DFT results

According to BSE on r2SCAN, trigonal phosphoryl fluoride (space group P-3m1) has a P K-edge linear dichroism of 1.71 Mb and a BSE depth of the lowest-energy P K-edge XAS peak below the CBM of 3.5 eV.